Calculated properties

With r²SCAN, we obtain for cubic Ba2LuNbO6 in Fm-3m an energy given off on taking up CO2 of 1.60 eV per molecule and a mass that the first step takes up as CO2 of 13.8 %.
Calculations on monoclinic Ba2LaPuO6 in P21/c with r²SCAN yield an energy given off on taking up CO2 of 2.26 eV per molecule and a mass that the first step takes up as CO2 of 11.7 %.
With r²SCAN, we obtain for rhombohedral LiSr3SbO6 in R-3c an energy given off on taking up CO2 of 2.07 eV per molecule and a mass that the first step takes up as CO2 of 21.1 %.
With r²SCAN, we obtain for hexagonal Ba2RhNbO6 in P-6m2 (remark: the crystal is unstable) an energy given off on taking up CO2 of 1.61 eV per molecule.
Calculations on double perovskite Ba2GdTaO6 in I4/m with r²SCAN yield an energy given off on taking up CO2 of 1.78 eV per molecule and a mass that the first step takes up as CO2 of 7.2 %.